Calculated properties

| Formula | Case | Method | Remark | Result |
|---|---|---|---|---|
| amorphous In-Ga-Zn oxide (In:Ga:Zn = 2:3:1) | O atom (bonded to 1 In, 2 Ga and 1 Zn; to 1 In and 3 Ga without the defect; 2.70 Å from the defect) at interstitial H (charge -1; as a hydroxyl; nearest metals In at 2.6 Å, Ga at 2.8 Å, In at 2.9 Å, Ga at 3.0 Å and In at 3.1 Å) | HSE06 on r2SCAN geometries | such values missed their lab check; a learned potential made the glass; metals trap two of the electrons, and in HSE06 such forms are almost never as stable as charge +1; includes a lasting rearrangement of the glass | ¹⁷O NMR quadrupolar coupling parameter C_Q 5.75 MHz |
| amorphous Ga-Zn-O with Ga:Zn = 1:1 | O atom (neighbours Ga at 1.84 Å (which has 4 O), Zn at 1.92 Å (3 O), Zn at 1.93 Å (4 O); 2.82 Å from the defect) at an O vacancy holding one H (charge -1; as H on metal; the missing O was bonded to 1 Ga and 3 Zn; nearest metals Zn at 1.7 Å, Zn at 1.9 Å, Ga at 2.2 Å, Zn at 2.6 Å and Ga at 3.2 Å) | LAK on r2SCAN geometries | such values missed their lab check; a learned potential made the glass; metals trap two of the electrons | ¹⁷O NMR quadrupolar coupling parameter C_Q 4.15 MHz; quadrupole asymmetry parameter η 0.55 |
| amorphous In-Ga-O with In:Ga = 1:2 | O atom (bonded to 1 In and 2 Ga; to 2 In and 2 Ga without the defect; 3.26 Å from the defect) at interstitial H (charge -1; as a hydroxyl; nearest metals Ga at 2.5 Å, In at 2.6 Å, Ga at 2.8 Å, In at 2.9 Å and Ga at 2.9 Å) | LAK on r2SCAN geometries | such values missed their lab check; a learned potential made the glass; metals trap two of the electrons, and in HSE06 such forms are almost never as stable as charge +1; includes a lasting rearrangement of the glass | ¹⁷O NMR quadrupolar coupling parameter C_Q 3.91 MHz |
| amorphous In-Ga-Zn-O (In:Ga:Zn = 1:4:1) | O atom (bonded to 1 In and 2 Ga; 3.93 Å from the defect) at an O vacancy (charge 0; the missing O was bonded to 1 In, 1 Ga and 1 Zn; nearest metals Ga at 1.5 Å, In at 1.8 Å, Zn at 2.5 Å, Ga at 3.3 Å and Ga at 3.5 Å) | HSE06 on r2SCAN geometries | such values missed their lab check; a learned potential made the glass | ¹⁷O NMR quadrupolar coupling parameter C_Q 4.08 MHz |
| amorphous In-Ga oxide (In:Ga = 1:5) | O atom (bonded to 3 Ga; 3.18 Å from the defect) at interstitial H (charge -1; as a hydroxyl; nearest metals Ga at 2.4 Å, In at 2.6 Å, Ga at 2.6 Å, Ga at 2.9 Å and In at 3.2 Å) | LAK on r2SCAN geometries | such values missed their lab check; a learned potential made the glass; metals trap two of the electrons, and in HSE06 such forms are almost never as stable as charge +1; includes a lasting rearrangement of the glass | ¹⁷O NMR quadrupolar coupling parameter C_Q 6.21 MHz |